First-principles data

| crystal | space group | case | method | remark | result |
|---|---|---|---|---|---|
| SrSbVO5 | P-1 | -1% biaxial strain in the (100) plane | SevenNet-0 (machine-learned potential) | - | energy relative to the unstrained cell 0.575 meV/atom; mean in-plane stress, positive in tension -0.577 GPa |
| InAlS3 | P63/mmc | +1% biaxial strain in the (10-10) plane | DFT (PBEsol) | - | energy relative to the unstrained cell 1.427 meV/atom; mean in-plane stress, positive in tension 1.159 GPa |
| In4Al3P5As2 | R3m | +3% uniaxial strain along [11-20] | DFT (r2SCAN) | - | energy relative to the unstrained cell 6.636 meV/atom; uniaxial stress, positive in tension 2.908 GPa |
| LaLuO3 | P3m1 | -1.6% biaxial strain in the (11-20) plane | PET-OMat-S (machine-learned potential) | - | energy relative to the unstrained cell 3.307 meV/atom; mean in-plane stress, positive in tension -2.292 GPa |
| VReFe4 | F-43m | -1% biaxial strain in the (001) plane | DFT (PBEsol) | - | energy relative to the unstrained cell 3.389 meV/atom; mean in-plane stress, positive in tension -4.893 GPa |
| Ag2PdO2 | Immm | -2% biaxial strain in the (010) plane | r2SCAN+rVV10 | - | energy relative to the unstrained cell 6.294 meV/atom; mean in-plane stress, positive in tension -3.788 GPa |
| Sc2Se3 | Fddd | +2% biaxial strain in the (001) plane, other dimensions held | SG4 | - | energy relative to the unstrained cell 6.417 meV/atom; mean in-plane stress, positive in tension 2.214 GPa |
| Ag2InBi3 | Amm2 | +0.5% biaxial strain in the (001) plane | PET-OMat-S (machine-learned potential) | doubtful: it relaxed to a cell whose proportions differ from the given one's by over 8% | energy relative to the unstrained cell 0.482 meV/atom; mean in-plane stress, positive in tension 0.540 GPa |
| Pu2C3-type Y2C3 | - | +2.4% uniaxial strain along [001], other dimensions held | PET-OMat-S (machine-learned potential) | - | energy relative to the unstrained cell 5.592 meV/atom; uniaxial stress, positive in tension 5.142 GPa |
| zeta′-Au5Sn | - | -4.5% biaxial strain in the (11-20) plane, other dimensions held | PET-MAD-S 1.6 (machine-learned potential) | - | energy relative to the unstrained cell 58.80 meV/atom; mean in-plane stress, positive in tension -12.65 GPa |
| Cs2SiH6 | Fm-3m | +1% uniaxial strain along [001] | DFT (LDA) | - | energy relative to the unstrained cell 0.089 meV/atom; uniaxial stress, positive in tension 0.233 GPa |
| TiFe4In | F-43m | +1.6% biaxial strain in the (111) plane | DFT (PBEsol) | doubtful | energy relative to the unstrained cell 6.521 meV/atom; mean in-plane stress, positive in tension 5.076 GPa |
| BaGe2As2 | P42mc | +1.5% shear strain between [001] and [100] | DFT (r2SCAN) | - | energy relative to the unstrained cell 0.603 meV/atom; shear stress 0.473 GPa |
| K2AgCl | Cmcm | +4.5% shear strain between [001] and [100] | GAM | - | energy relative to the unstrained cell 2.123 meV/atom; shear stress 0.410 GPa |
| hexagonal diamond Si | P63/mmc | +2.25% shear strain between [11-20] and [0001] | DFT (LDA) | - | energy relative to the unstrained cell 1.514 meV/atom; shear stress 1.100 GPa |
| Mg2Ag3PdAl4 | P1 | +1.6% uniaxial strain along [100] | PET-MAD-S 1.6 (machine-learned potential) | doubtful | energy relative to the unstrained cell 1.392 meV/atom; uniaxial stress, positive in tension 1.602 GPa |
| B20 CoGe | P213 | -1.2% biaxial strain in the (001) plane | PET-OMat-S (machine-learned potential) | - | energy relative to the unstrained cell 2.563 meV/atom; mean in-plane stress, positive in tension -2.810 GPa |
| B7N5P2 | R3m | +1.5% biaxial strain in the (11-20) plane, other dimensions held | SevenNet-0 (machine-learned potential) | - | energy relative to the unstrained cell 5.968 meV/atom; mean in-plane stress, positive in tension 8.156 GPa |
| TaNb9 | P4/mmm | +2% biaxial strain in the (001) plane, other dimensions held | GFN1-xTB (tight binding) | - | energy relative to the unstrained cell 12.00 meV/atom; mean in-plane stress, positive in tension 4.207 GPa |
| AlAu3O6 | C2/m | -0.5% uniaxial strain along [010] | DFT (PBEsol) | - | energy relative to the unstrained cell 0.256 meV/atom; uniaxial stress, positive in tension -1.075 GPa |
| PdSn3 | Pmmn | -1% biaxial strain in the (001) plane | DFT (PBEsol) | - | energy relative to the unstrained cell 1.142 meV/atom; mean in-plane stress, positive in tension -0.639 GPa |
| CuInBr4 | C2/m | +2.4% biaxial strain in the (100) plane, other dimensions held | r2SCAN+D3(BJ) | - | energy relative to the unstrained cell 6.780 meV/atom; mean in-plane stress, positive in tension 1.697 GPa |
| Cr3Co | Pm-3n | -0.8% uniaxial strain along [001] | DFT (LDA) | doubtful | energy relative to the unstrained cell 0.973 meV/atom; uniaxial stress, positive in tension -3.743 GPa |
| Ag2GeS3 | Cc | +3% biaxial strain in the (001) plane, other dimensions held | DFT (PBEsol) | - | energy relative to the unstrained cell 15.58 meV/atom; mean in-plane stress, positive in tension 3.814 GPa |